Computed values

Hf on W's site beside a vacancy of Se in free-standing monolayer 2H-WSe2 was studied in dielectric-dependent range-separated hybrid r2SCAN (remark: such values missed their lab check), where its E(2−/−) - E_VBM equals 1.85 eV, its E_CBM - E(2−/−) equals 0.72 eV and its ε(-1/-2) vs. vacuum equals -3.91 eV.

Ti on Mo's site beside a vacancy of Se in free-standing monolayer 2H-MoSe2 was studied in HSE06 (remark: such values missed their lab check), where its E(0/+) - E_VBM equals -0.01 eV, its E_CBM - E(0/+) equals 1.99 eV, its ε(+1/0) vs. vacuum equals -5.73 eV, its E(−/0) - E_VBM equals 0.80 eV, its E_CBM - E(−/0) equals 1.17 eV and its ε(0/-1) vs. vacuum equals -4.92 eV.

Ru substituting for Li (Ru_Li) in LiNbO3-type LiTaO3 was studied in HSE06 (remark: less sure for a partly filled d or f shell; an unsure finite-size correction; the carriers may be the host's own; a charge may not be stable; the host's gap is unsure), where its E(4+/5+) - E_VBM equals 0.35 eV and its E_CBM - E(4+/5+) equals 5.13 eV.

Na on B's site in Al7BN8 [Cm] (an ordered alloy) was studied in DD-RSH-CAM, where its E(0/+) - E_VBM equals 1.18 eV, its E_CBM - E(0/+) equals 4.73 eV, its E(−/0) - E_VBM equals 1.49 eV, its E_CBM - E(−/0) equals 4.43 eV, its E(2−/−) - E_VBM equals 1.92 eV and its E_CBM - E(2−/−) equals 3.99 eV.

Within HISS, Sr substituting for Hf (Sr_Hf) in monoclinic HfO2 (net spin moment: 1 μB for charge -1, 0 μB for charge -2) (remark: one charge is never the lowest (negative U); this method missed its lab check) is found to have an E(2−/−) - E_VBM of 1.57 eV and an E_CBM - E(2−/−) of 5.00 eV.

Within r2SCAN+rVV10, Sb adatom on freestanding monolayer 1T-HfS2 (remark: depends on the cell's size; such values missed their lab check) is found to have an E(−/0) - E_VBM of 1.78 eV, an E_CBM - E(−/0) of -0.16 eV and an ε(0/-1) vs. vacuum of -4.92 eV.

The Rh interstitial (Rh_i) in 4H-SiC (net spin moment: 1 μB for charge 0, 0 μB for charge -1) was studied in HISS (remark: this method missed its lab check), where its E(−/0) - E_VBM equals 2.03 eV and its E_CBM - E(−/0) equals 1.65 eV.

A vacant Si site (Va_Si) in beta-Si3N4 (net spin moment: 1 μB for charge -1, 0 μB for charge -2) was studied in HISS (remark: this method missed its lab check), where its E(2−/−) - E_VBM equals 2.23 eV and its E_CBM - E(2−/−) equals 4.39 eV.

Substitutional S (S_C) in diamond (C) (lowest-energy structure taken separately for each charge) was studied in DD-r2SCAN, where its E(+/2+) - E_VBM equals 2.54 eV, its d(ET − EV)/dp, +2/+1 level equals 3 meV/GPa and its rate of change with pressure of EC − ET for the (+2/+1) level equals 3 meV/GPa.

Within HISS, interstitial C in α-Al2O3 [R-3c] (net spin 1 μB at charge +1 and 0 μB at charge 0, in a metastable form at charge +1) (remark: one charge is never the lowest (negative U); this method missed its lab check) is found to have an E(0/+) - E_VBM of 4.29 eV and an E_CBM - E(0/+) of 5.16 eV.

The H-C pair (H_i–C_O) in β-Ga2O3 (lowest-energy structure taken separately for each charge) was studied in HSE06 (remark: its two charges lie on unlike sites or axes; not checked against measurements), where its E(+/3+) - E_VBM equals 2.34 eV, its d(ET − EV)/dp, +3/+1 level equals 0 meV/GPa and its rate of change with pressure of EC − ET for the (+3/+1) level equals 46 meV/GPa.

Within HSE06, Y substituting for Li (Y_Li) in rhombohedral LiNbO3 [R3c] (remark: the host's gap is unsure) is found to have an E(+/2+) - E_VBM of 4.54 eV and an E_CBM - E(+/2+) of 0.69 eV.

Within HSE06, vanadium (V, which isn't a vacancy) on Si's site in alpha-quartz SiO2 [P3221] (in its lowest form at each charge) (remark: not checked against measurements) is found to have an E(−/0) - E_VBM of 4.87 eV, a d(ET − EV)/dp, 0/-1 level of 33 meV/GPa and a rate of change with pressure of EC − ET for the (0/-1) level of 72 meV/GPa.

Within HSE06, the F interstitial (F_i) in zinc blende InP (remark: a lower state may be missing; this method missed its lab check) is found to have an E(−/+) - E_VBM of 0.31 eV and an E_CBM - E(−/+) of 1.11 eV.

Within dielectric-dependent range-separated hybrid r2SCAN, an adatom of S on the Se face on free-standing monolayer MoSSe (Janus 2H) (remark: a charge is only barely stable; such values missed their lab check) is found to have an E(−/0) - E_VBM of 2.56 eV, an E_CBM - E(−/0) of 0.03 eV and an ε(0/-1) vs. vacuum of -3.78 eV.

Within DD-r2SCAN, Hg substituting for Ga (Hg_Ga) in wurtzite GaN [P63mc] (net spin moment: 2 μB for charge +1, 1 μB for charge 0) is found to have an E(0/+) - E_VBM of 0.46 eV and an E_CBM - E(0/+) of 3.23 eV.

a freestanding InSe monolayer with one Se atom replaced by CO was studied in r2SCAN+rVV10 (remark: the same atoms are lower as another defect; such values missed their lab check), where its E(0/+) - E_VBM equals 0.65 eV, its E_CBM - E(0/+) equals 1.42 eV, its ε(+1/0) vs. vacuum equals -5.62 eV, its E(−/0) - E_VBM equals 1.91 eV, its E_CBM - E(−/0) equals 0.16 eV and its ε(0/-1) vs. vacuum equals -4.36 eV.

The Mo interstitial (Mo_i) in B4 ZnO was studied in HSE06 (remark: a lower state may be missing; the guest may have taken a host atom's site; less sure for a partly filled d or f shell; a charge may not be stable; an unsure finite-size correction; the host's gap may be too narrow; this method missed its lab check), where its E(5+/6+) - E_VBM equals 0.27 eV and its E_CBM - E(5+/6+) equals 2.28 eV.

The Pt interstitial (Pt_i) in hexagonal La2O3 was studied in r2SCAN with HSE06 band edges (remark: a lower state may be missing; spin-orbit coupling matters here, and is left out; less sure for a partly filled d or f shell; r2SCAN misplaces the host's 4f levels; an unsure finite-size correction; the host's gap may be too narrow), where its E(2+/4+) - E_VBM equals 1.64 eV and its E_CBM - E(2+/4+) equals 3.65 eV.

Pt-for-Mo substitution in a freestanding 2H-phase MoS2 monolayer was studied in r2SCAN+rVV10 (remark: such values missed their lab check), where its E(−/0) - E_VBM equals 1.32 eV, its E_CBM - E(−/0) equals 0.45 eV, its ε(0/-1) vs. vacuum equals -4.84 eV, its E(2−/−) - E_VBM equals 2.32 eV, its E_CBM - E(2−/−) equals -0.55 eV and its ε(-1/-2) vs. vacuum equals -3.84 eV.

Within DD-RSH-CAM, the Ni interstitial (Ni_i) in wurtzite AlN [P63mc] (remark: a lower state may be missing; less sure for a partly filled d or f shell; this method missed its lab check) is found to have an E(+/2+) - E_VBM of 3.25 eV, an E_CBM - E(+/2+) of 3.14 eV, an E(0/+) - E_VBM of 4.96 eV and an E_CBM - E(0/+) of 1.44 eV.

Within r2SCAN with HSE06 band edges, Sr substituting for Si (Sr_Si) in zinc blende GeSi (remark: not converged with the cell's size) is found to have an E(0/+) - E_VBM of 0.27 eV, an E_CBM - E(0/+) of 0.82 eV, an E(−/0) - E_VBM of 0.66 eV and an E_CBM - E(−/0) of 0.43 eV.

Al-for-W substitution in a freestanding 2H-phase WS2 monolayer was studied in r2SCAN+rVV10 (remark: such values missed their lab check), where its E(2−/−) - E_VBM equals 2.06 eV, its E_CBM - E(2−/−) equals -0.09 eV and its ε(-1/-2) vs. vacuum equals -3.89 eV.

A Se-vacancy complex (Va_Si–Se_Si) in Si-I (net spin moment: 2 μB for charge 0, 1 μB for charge -1) was studied in DD-r2SCAN (remark: the spin is unsure), where its E(−/0) - E_VBM equals 1.06 eV and its E_CBM - E(−/0) equals 0.09 eV.

The Si interstitial (Si_i) in zinc blende ZnTe was studied in G₀W₀@r2SCAN + r2SCAN+rVV10 relaxation energies (remark: a lower state may be missing; spin-orbit coupling matters here, and is left out; not converged with the cell's size; not checked against measurements), where its E(0/2+) - E_VBM equals 1.35 eV.

Within DD-PBE0 on r2SCAN geometries, amorphous SiBCN with 8% H and one added Cu atom (cell average, taking the minimum-energy configuration from each cell) (remark: not checked against measurements; the glass is a bond-switching model; the guest binds to a flaw of the glass in some cells; an electronic state is unsure) is found to have an E(+/2+) - E_VBM of 1.23 eV.

S-substitutional N in freestanding ML 1T-SnS2 was studied in HSE06 (remark: the same atoms are lower as another defect; such values missed their lab check), where its E(0/+) - E_VBM equals 0.45 eV, its E_CBM - E(0/+) equals 2.07 eV and its ε(+1/0) vs. vacuum equals -6.99 eV.

The vacancy-Li pair (Va_O–Li_Zn) in monoclinic InGaZnO4 [P2/m] (cation-ordered structure, O site coordinated by 3 In + 1 Zn (mean distance 2.12 Å), total magnetic moment 1 μB for q = 0 and 0 μB for q = -1) was studied in HISS (remark: one charge is never the lowest (negative U); this method missed its lab check), where its E(−/0) - E_VBM equals 3.53 eV and its E_CBM - E(−/0) equals 0.51 eV.

Mg substituting for Al (Mg_Al) in cubic In3AlAs4 [P-43m] (alloy with an ordered atomic arrangement) was studied in DD-RSH-CAM + a hydrogenic model with r2SCAN's band mass (remark: spin-orbit coupling matters here, and is left out; this method missed its lab check), where its E(−/0) - E_VBM equals 0.04 eV and its E_CBM - E(−/0) equals 1.11 eV.

Zn on Hf's site in HfZrO4 [Cmmm] was studied in DD-RSH-CAM, where its E(2−/−) - E_VBM equals 1.76 eV and its E_CBM - E(2−/−) equals 4.69 eV.

Within HSE06, the W interstitial (W_i) in cubic CaF2 [Fm-3m] (remark: a lower state may be missing; spin-orbit coupling matters here, and is left out; less sure for a partly filled d or f shell; the host's gap may be too narrow; this method missed its lab check) is found to have an E(0/+) - E_VBM of 7.68 eV and an E_CBM - E(0/+) of 1.77 eV.

Within HSE06, OH on Te's site in free-standing monolayer 2H-MoTe2 (remark: the defect holds the carrier little better than the perfect sheet does; such values missed their lab check) is found to have an E(2−/−) - E_VBM of 1.87 eV, an E_CBM - E(2−/−) of -0.30 eV and an ε(-1/-2) vs. vacuum of -3.35 eV.